According to r²SCAN, HfVMoC2 (space group R3m) (on the lattice of TiVMoC2) has an out-of-plane (c-axis) ρλ product of 15.36 10⁻¹⁶ Ω m².

According to PBEsol, TiAl3-type NbGa<sub>3</sub> (with the lattice vectors of NbAl<sub>3</sub>) (remark: doubtful) has an out-of-plane (c-axis) ρλ product of 37.45 10⁻¹⁶ Ω m².

According to PBEsol, Ag<sub>2</sub>CuAl (space group I-4m2) has an out-of-plane (c-axis) ρλ product of 11.53 10⁻¹⁶ Ω m².

According to PBEsol, YAgSn (space group P6<sub>3</sub>mc) has an out-of-plane (c-axis) ρλ product of 117.1 10⁻¹⁶ Ω m².

According to r²SCAN, TiWMoC2 (space group R3m) has an out-of-plane (c-axis) ρλ product of 8.369 10⁻¹⁶ Ω m².

At the PW91 level, β-LiAl (space group Fd-3m) (uniaxially strained by -1.5% along [111]) shows an out-of-plane (c-axis) ρλ product of 48.42 10⁻¹⁶ Ω m², an energy relative to the unstrained structure of 1.267 meV/atom and a uniaxial normal stress (compression negative) of -1.775 GPa.

At the PBEsol level, Ni2Ga3 (space group P-3m1) shows an out-of-plane (c-axis) ρλ product of 17.61 10⁻¹⁶ Ω m².

At the PBEsol level, AlB2-type HfB<sub>2</sub> (space group P6/mmm) shows an out-of-plane (c-axis) ρλ product of 23.92 10⁻¹⁶ Ω m².

According to PBEsol, C15 HfZn2 (space group Fd-3m) (-0.8% biaxial strain in the (001) plane) has an out-of-plane (c-axis) ρλ product of 8.517 10⁻¹⁶ Ω m², an energy relative to the unstrained structure of 1.438 meV/atom and a ⟨σ<sub>∥</sub>⟩ (tension positive) of -1.881 GPa.

At the r²SCAN level, ordered Hf<sub>0.5</sub>Ti<sub>0.5</sub>N (space group P4/mmm) (1/1 superlattice) shows an out-of-plane (c-axis) ρλ product of 6.178 10⁻¹⁶ Ω m².

According to r²SCAN, Zn<sub>3</sub>In<sub>2</sub> (space group R-3m) has an out-of-plane (c-axis) ρλ product of 11.45 10⁻¹⁶ Ω m².

At the r²SCAN level, Pt<sub>2</sub>In<sub>3</sub> (space group P-3m1) shows an out-of-plane (c-axis) ρλ product of 28.85 10⁻¹⁶ Ω m².

At the r²SCAN level, D022 NbAl3 (space group I4/mmm) shows an out-of-plane (c-axis) ρλ product of 66.49 10⁻¹⁶ Ω m².

At the r²SCAN level, LaRuSi3 (space group I4mm) shows an out-of-plane (c-axis) ρλ product of 12.46 10⁻¹⁶ Ω m².

At the PBEsol level, Pt<sub>2</sub>Ga<sub>3</sub> (space group P-3m1) (with the lattice vectors of Pt<sub>2</sub>Al<sub>3</sub>) shows an out-of-plane (c-axis) ρλ product of 24.01 10⁻¹⁶ Ω m².

At the PBEsol level, IrO<sub>2</sub> (space group P4<sub>2</sub>/mnm) (biaxially strained by -1.2% in the (001) plane) shows an out-of-plane (c-axis) ρλ product of 14.61 10⁻¹⁶ Ω m², an energy relative to the unstrained structure of 4.569 meV/atom and a ⟨σ<sub>∥</sub>⟩ (tension positive) of -6.027 GPa.